Simulation summary

Within r2SCAN+U, alpha-titanium(II) oxide is found to have an average self-force constant of Ti of 223 N/m and an average self-force constant of O of 186 N/m.